First-principles data

AM05 run on Ti3B2 (P4/mbm), point defect V_B (q = 0), B-rich environment, 30 atoms per supercell (remark: doubtful: it includes the strain energy of another functional's geometry) finished: formation enthalpy = 2.9 eV